First-principles data

Task: estimate the r²SCAN ΔSCF on r²SCAN+rVV10 geometries result for a surface Ta atom (bonded to 6 N; 2.9 Å below the surface's top heavy atom; one of 12 alike) of bare θ-TaN(0001), ending in Ta (remark: its lab check passed, but had no case like this; its calibration, in a metal, may not carry over).
Answer: core-level Ta 4f7/2 binding energy (from the Fermi level, calibrated to one measured line) 23.29 eV